Computed values

Task: estimate the DLPNO-CCSD(T)/CBS//B3LYP-D4 plus ωB97M-V/SMD solvation result for the aqueous reaction HF + SiF2(SiH3)2 → SiF3(SiH3) + SiH4 (undissociated molecules at 1 mol/L in pure water, no explicit solvent) (remark: checked against only a few measurements; the continuum hydrates HF too weakly).
Answer: Gibbs free energy change for the reaction at 25 °C -155.2 kJ mol⁻¹

Task: estimate the r2SCAN-D4/SMD//B3LYP-D4 result for the aqueous reaction Si(NH2)(NHSiH3)3 + H3PO4 → NH3 + Si(NHSiH3)3(OP(O)(OH)2) (undissociated molecules at 1 mol/L in pure water, no explicit solvent) (remark: checked against only a few measurements).
Answer: Gibbs free energy change for the reaction at 25 °C -41.0 kJ mol⁻¹

Q: What does LC-ωPBE-D3(BJ)/SMD//B3LYP-D4 give for the aqueous-phase reaction between HCl and GeCl₃(OGeH₃) forming GeCl₄ and GeH₃(OH) (undissociated molecules at 1 mol/L in pure water, no explicit solvent) (remark: checked against only a few measurements)?
A: The Gibbs free energy change for the reaction at 25 °C is -9.8 kJ mol⁻¹.

Task: estimate the DLPNO-CCSD(T)/CBS//B3LYP-D4 plus ωB97M-V/SMD solvation result for the aqueous-phase reaction between HF and SiCl₃(OH) forming HCl and SiFCl₂(OH) (undissociated molecules at 1 mol/L in pure water, no explicit solvent) (remark: checked against only a few measurements; the continuum hydrates HF too weakly).
Answer: Gibbs free energy change for the reaction at 25 °C -43.5 kJ mol⁻¹

Q: What does PBE0-D3(BJ)/SMD//B3LYP-D4 give for the aqueous-phase reaction between SiF(NHSiH₃)₃ and NH₂OH forming SiF(ONH₂)(NHSiH₃)₂ and SiH₃(NH₂) (undissociated molecules at 1 mol/L in pure water, no explicit solvent) (remark: checked against only a few measurements)?
A: The Gibbs free energy change for the reaction at 25 °C is -14.6 kJ mol⁻¹.

Task: estimate the LC-ωPBE-D3(BJ)/SMD//B3LYP-D4 result for the aqueous-phase reaction between H₂O and SnH₃(SiH₃) forming SiH₃(OH) and SnH₄ (undissociated molecules at 1 mol/L in pure water, no explicit solvent) (remark: checked against only a few measurements).
Answer: Gibbs free energy change for the reaction at 25 °C -51.2 kJ mol⁻¹

Q: What does DLPNO-CCSD(T)/CBS//B3LYP-D4 plus ωB97M-V/SMD solvation give for the aqueous-phase reaction between Si(OH)₂(CH₃)(OSiH₃) and H₂O forming CH₄ and Si(OH)₃(OSiH₃) (undissociated molecules at 1 mol/L in pure water, no explicit solvent) (remark: checked against only a few measurements)?
A: The Gibbs free energy change for the reaction at 25 °C is -100.4 kJ mol⁻¹.

Q: What does PBE0-D3(BJ)/SMD//B3LYP-D4 give for the aqueous-phase reaction between H₂O and Si(OH)₃(SiH₂OH) forming SiH₂(OH)₂ and SiH(OH)₃ (undissociated molecules at 1 mol/L in pure water, no explicit solvent) (remark: checked against only a few measurements)?
A: The Gibbs free energy change for the reaction at 25 °C is -114.6 kJ mol⁻¹.